Calculations on FeTiF8 (C2/m) with r²SCAN+U+rVV10 yield a computed energy band gap of 1.40 eV.
With DD-RSH-CAM with spin-orbit coupling, we obtain for SnP2Se6 (C2) a computed energy band gap of 1.46 eV.
Calculations on PaNSe (P4/nmm) with r²SCAN+rVV10 yield a computed energy band gap of 0.00 eV.
Calculations on CsTmO2 (P6_3/mmc) with HSE06 (remark: 4f levels left out) yield a computed energy band gap of 4.09 eV.